Compound  Symmetry  Functional  Result
tetragonal NbSb₂Sn₂Zr  P4mm  r2SCAN meta-GGA  lowest optical phonon at the zone centre (negative if imaginary) 81.79 cm⁻¹
rhombohedral Cd₅S₂Se₃  R3m  r2SCAN meta-GGA  lowest optical phonon at the zone centre (negative if imaginary) 24.89 cm⁻¹; mean lattice thermal conductivity at 300 K 6.416 W/(m K); lattice thermal conductivity across the c axis at 300 K 6.685 W/(m K); mean lattice thermal conductivity at 300 K with a single isotope of each element 6.563 W/(m K)
In2S3  R-3c  r2SCAN meta-GGA  lowest optical phonon at the zone centre (negative if imaginary) 65.10 cm⁻¹; mean lattice thermal conductivity at 300 K 3.733 W/(m K); lattice thermal conductivity across the c axis at 300 K 3.427 W/(m K); lattice thermal conductivity along the c axis at 300 K 4.343 W/(m K); mean lattice thermal conductivity at 300 K with a single isotope of each element 3.737 W/(m K)
trigonal InMgPdSn  P3m1  PET-MAD-S 1.6 (machine-learned potential)  lowest optical phonon at the zone centre (negative if imaginary) 71.82 cm⁻¹